HSE06 predicts that Ca on Zr's site next to F on O's site in monoclinic ZrO2 (P21/c) (charge 0, spin 1/2, on the O site with 3 Zr at a mean 2.09 Å, about C1 symmetry, nucleus: Zr with 7 O at 2.04 to 2.35 Å, 2.06 Å from the atom with the most spin) (remark: this charge is never the stable one; the isotropic part lacks core polarization) has an anisotropic component (A∥ − A_iso)/2 of the ⁹¹Zr hyperfine tensor of -1.02 MHz.
r2SCAN+rVV10 gives one Kr atom in amorphous-phase Al2SiO5 (at rest in the deepest energy well of a single cell, centered 2.42 Å from the closest atom of the undisturbed matrix, with a closest contact of 2.79 Å between Kr and O) (remark: a learned potential made the glass; bonds of the glass change) a Bader atomic charge Q(Kr) of 0.01 e, a largest single-atom displacement of the glass network of 0.39 angstrom and an E_strain (glass) of 0.31 eV.
LAK on r2SCAN geometries predicts that cubic SrTiO3 (Pm-3m) containing 2.1×10²¹ cm⁻³ substitutional H on O sites (4.17% site fraction) (without spin-orbit coupling, periodic arrangement of neutral dopant atoms, undoped bulk r2SCAN cell dimensions) (remark: not checked against measurements) has a free electrons per dopant of 1.
PBEsol gives the band of the bend of CH bonded to two C and Si (mixed with the C-C stretch of CH bonded to two C; the 2nd highest in wavenumber of 3 such; one mode per cell) at the reacting site after the step Si-H* + CoCp2 → Si-C5H5* + CoH(C5H5) on Si(100)-(2×1), with one H on each dimer atom (1.2 nm² cell) (remark: not checked against measurements; the product may have lower forms) a per-cell infrared absorption intensity for light polarized normal to the surface of 0.6 km/mol.
r2SCAN+rVV10 predicts that Na_Bi in tellurobismuthite (Bi2Te3) has a Bader charge on Na for defect charge state q = -2 of 0.83 e.
HSE06 gives Ga_Al-O_i in alpha-Al2O3 (charge +1, spin 1/2, about C1 symmetry, nucleus: O with 1 O at 1.32 Å and 1 Al at 1.77 Å, part of the defect and with the most spin) a ¹⁷O principal hyperfine coupling constant (smallest in magnitude) of 57.1 MHz, an intermediate-magnitude principal value of the ¹⁷O hyperfine tensor of 58.4 MHz, an oxygen-17 hyperfine interaction tensor eigenvalue farthest from zero of -238 MHz and a core-polarisation term of the isotropic ¹⁷O HFCC of 81.9 MHz.
r2SCAN gives C on O's site next to La on Hf's site in HfO2 (Pca21) (in its lowest form at each charge) (remark: the supercell may bias an open shell's anisotropy; not checked against measurements) a rate of change of formation energy with (001) in-plane biaxial tensile strain at charge 0 of -264 meV/% and a slope of defect formation energy vs. axial tensile strain, uniaxial stress in the [100] direction, q = 0 of -139 meV/%.
HSE06-D3(BJ)//r2SCAN+rVV10 gives the reaction Sc* + TMEDA(g) → Sc(TMEDA)* (TMEDA = tetramethylethylenediamine) at a top Sc atom (originally bonded to 6 F) on ScF3(100) at its sixfold site (1.62 nm² cell) (remark: not checked against measurements) a reaction energy of the ligand's uptake of -2.49 eV.
harmonic transition-state theory on optB88-vdW//rev-vdW-DF2 gives the dissociation of adsorbed CHCHC into adsorbed CHC and CH on the Al-terminated Ni2Al3(10-11) surface (remark: the same calculation in rev-vdW-DF2 missed its lab check on barriers; a much lower path may exist) a log10 of the forward rate constant in s⁻¹ at 200 °C of -2.6, a log10 of the forward rate constant in s⁻¹ at 300 °C of 0.1, a log10 of the forward rate constant in s⁻¹ at 400 °C of 2.0 and a log₁₀(k_−1/s⁻¹), reverse step, per site with θ = 1 for each reacting adsorbate, T = 300 °C of -3.6.
ωB97M-V/SMD//B3LYP-D4 predicts that the wet-etch step in which HF in water breaks the Al-P bond of the AlP cluster model AlCl2(H2O)-PH2 (pathway with the entering group first bound to the metal, at 1 M etchant with 3 more explicit waters) (remark: this method missed its lab check; the metal has fewer neighbors than in many solids, so may react far more easily than its film; the metal may hold too few waters; ωB97M-V's barriers on metals are below measured ones) has a gas-phase electronic contribution to ΔG‡ at 25 °C of 68.9 kJ/mol, a ΔΔG‡_solv (continuum model, 25 °C) of -9.1 kJ/mol, a zero-point component ΔE_ZPE of the Gibbs activation energy at 25 °C of -1.7 kJ/mol, a thermal enthalpy term ΔH‡_therm of the Gibbs energy of activation at 25 °C of -0.4 kJ/mol and an entropy correction (-TΔS) to the Gibbs activation energy at 25 °C of 0.4 kJ/mol.
LC-ωPBE-D3(BJ)/SMD//B3LYP-D4 gives neutral Ti–O bond hydrolysis in TiF3–OTi(OH)3 (TiO2 cluster model) in water (3 extra explicit H2O, pure water, hydrolysis reaction) (remark: this method missed its lab check; includes the metal's uptake of water; the metal may hold too few waters; forms with a further bridge, which can be much lower, were left out) a ΔG(separated reactants → reactant complex) at 25 °C of -38.2 kJ/mol, a ΔG(separated reactants → TS) at 25 °C for Ti–O rupture of 9.2 kJ/mol and a free energy of the product complex with respect to the isolated reactants at 25 °C of -6.5 kJ/mol.
HSE06 gives an As-vacancy defect close to the HfO2-on-GaAs(001) interface (GaAs termination: Ga) (7.6 Å deep in GaAs, measured from interface 1 (upper cation-terminated (001) face of GaAs against HfO2), 4 Ga neighbours) (remark: one site in one model; includes a wider rearrangement of the stack; this method missed its lab check) a U_eff = E(q+1) + E(q−1) − 2E(q) at q = -1 of 0.90 eV.
r2SCAN predicts that an ordered substitutional alloy with Ca occupying 1/16 of the Mo sites in Mo (Im-3m) (neutral Mo15Ca supercell, space group Pm-3m) has an average lattice parameter a referred to the host unit cell of 3.174 angstrom.
HSE06 predicts that B_Si-Y_Hf in zircon-type HfSiO4 (charge -1, spin 1/2, about Cs symmetry, nucleus: B with 4 O at 1.46 to 1.49 Å, part of the defect, 1.48 Å from the atom with the most spin) has a boron-11 quadrupole coupling constant (QCC) of 0.78 MHz, an EFG asymmetry parameter η of 0.02, a N↑ − N↓ in the atom's Voronoi cell of -0.014 electrons, a l = 0 projected spin population in the atom's PAW sphere of -0.004 electrons and a PAW-sphere p spin population of the atom of -0.010 electrons.
r2SCAN gives a Ga atom (bonded to 4 O; 3.61 Å from the defect) at an O vacancy holding one H (charge +1; as H on metal; the missing O was bonded to 2 Ga and 1 Zn; nearest metals Zn at 1.9 Å, Ga at 2.0 Å, Ga at 3.1 Å, Zn at 3.3 Å and Zn at 3.5 Å) in amorphous Ga-Zn oxide (Ga:Zn = 1:1) (remark: such values missed their lab check; a learned potential made the glass; the sign means little, as η is near 1) a C_Q (e²qQ/h) of ⁷¹Ga of 12.4 MHz and an EFG asymmetry parameter η of 0.90.
PBEsol on HSE06 geometries predicts that Al_Si-Li_i in alpha-quartz SiO2 (P3221) (charge +1, spin 1/2, about C1 symmetry, nucleus: Li with 4 O at 1.93 to 2.00 Å, 1 Al at 2.58 Å and 1 Si at 2.59 Å, part of the defect, 3.8 Å from the atom with the most spin) (remark: HSE06, which gave the structure, may spread the hole too far) has an isotropic hyperfine constant a(⁷Li) of -0.48 MHz, a ⁷Li dipolar hyperfine coupling T (A∥ = a_iso + 2T) of 0.43 MHz, a C_Q(⁷Li) of 0.09 MHz and a N↑ − N↓ in the atom's Voronoi cell of 0.000 electrons.
HSE06 ΔSCF on r2SCAN+rVV10 geometries gives an O atom (in OH; bonded to H, and to Si and Ge of the surface) of reacted H2O2 (split into OH (on Ge and Si) and OH (on Si)) on adsorbate-free (100) surface of Si0.5Ge0.5 with p(2×2)-ordered tilted dimers (adsorbate coverage of 0.82 per nm²) (remark: one random arrangement of the alloy; other products may be lower) a binding energy E_b of the oxygen 1s level with respect to the vacuum level of the surface without adsorbates (calibrated to one measured line) of 538.02 eV.
HSE06 gives Os_Ga in zincblende GaP (F-43m) (M_tot = 2 μ_B at q = -1, M_tot = 3 μ_B at q = -2) (remark: the spin is unsure) a mass-weighted structural difference ΔQ = (Σ m_i ΔR_i²)^½ between charge states -1 and -2 of 1.89 amu^½ Å and a largest shift in atomic position between the relaxed -1 and -2 charge states of 0.10 angstrom.
r2SCAN molecular dynamics predicts that the recoil ejection of Al from the surface of aluminum (111) (clean starting surface, added hydrogen coverage 29.0 nm⁻²) (kick along the outward normal to the Al atom, which has 6 Al-H and 1 Al-Al bonds to the surface and lies 1.93 Å below the highest atom, 0.83 nm² cell at 0 K, one trajectory after a recoil of 6.317 eV, the departing fragment being the kicked atoms with any ligands that hung on them, less any that have broken away) has a restoring force acting on the outgoing fragment, t = 8.21 fs of 3.29 eV/Å, a restoring force acting on the outgoing fragment, t = 17.69 fs of 1.13 eV/Å, a restoring force acting on the outgoing fragment, t = 27.1 fs of 1.72 eV/Å, a restoring force acting on the outgoing fragment, t = 37.51 fs of 0.98 eV/Å, a restoring force acting on the outgoing fragment, t = 48.7 fs of 1.82 eV/Å and a restoring force acting on the outgoing fragment, t = 65.25 fs of 1.80 eV/Å.
LAK on r2SCAN+rVV10 geometries gives 2H-MoSe2 (space group P63/mmc) with Fe replacing 4.17% of the Mo atoms (6.7×10²⁰ cm⁻³) (bulk van der Waals crystal, ordered neutral dopants, lattice fixed at undoped-host r2SCAN+rVV10 values, mm2 (C2v) site, without spin-orbit coupling) (remark: not checked against measurements; another form is close in energy, and other methods may prefer it) a change in energy on doping of the lowest minority-spin level arising from the splitting of the conduction band edge of -0.062 eV, a spectral weight w of the lowest-lying sublevel of the minority-spin conduction-band edge of 28 %, an energy of the second-lowest minority-spin CBM-derived level relative to the undoped CBM of 0.003 eV and a spectral weight of the 2nd-lowest sublevel of the split CB edge for minority spin of 54 %.
r2SCAN gives Fe on Ga's site with added H near the interface of Al2O3 on GaN(0001) (in the GaN, 3.4 Å away from interface 1 with Al2O3, gallium face (0001)) (remark: one site in one model; not checked against measurements) a passivation energy referenced to molecular H2 (negative = exothermic, E_F at mid-gap of GaN) of 0.61 eV.
r2SCAN gives an O atom (bonded to 2 In and 2 Ga; to 3 In and 1 Ga without the defect; 2.70 Å from the defect) at interstitial H (charge -1; as H on metal; nearest metals In at 1.8 Å, In at 2.1 Å, Ga at 2.7 Å, In at 3.2 Å and Ga at 3.4 Å) in amorphous indium gallium oxide with an atomic In:Ga ratio of 1:1 (remark: not checked against measurements; a learned potential made the glass; usually not the lowest form at this charge; includes a lasting rearrangement of the glass; without the cell's charged background, about 0.2 eV higher per unit of positive charge; with the core hole its sign may differ) an initial-state chemical shift of the O 1s binding energy from its mean in the defect-free film of -0.33 eV and a change in the atom's initial-state O 1s binding energy on introducing the defect of -0.24 eV.
r2SCAN+rVV10 with PBEsol's Born charges and ε∞ gives (Bi, H) co-doped rutile TiO2 (1 Ti-site Bi and 1 interstitial H in 16 f.u.) (lowest-energy ordering found, stress-free lattice, symmetry P1, ideal rutile axes chosen so that a ≤ b, single domain, mechanically clamped response at 0 K) (remark: this method missed its lab check; the rutile cell can't hold a distortion that may lower it; a very soft mode makes the permittivity uncertain along one axis; functionals disagree on how polar it is; the cell is polar, so this may be a frozen ferroelectric's response; undoped rutile TiO2 comes out much too soft) a lowest eigenvalue of ε(0) of 154, a median eigenvalue of the static permittivity tensor ε_s of 321 and a largest principal static dielectric constant of 510.
RPBE on r2SCAN+rVV10 geometries predicts that lone antimony adatom on suspended monolayer 1H-MoTe2 with a molybdenum monovacancy (remark: not checked against measurements; leaving the opening costs more) has a permeation barrier across the sheet, referenced to the lowest-energy site of 2.01 eV.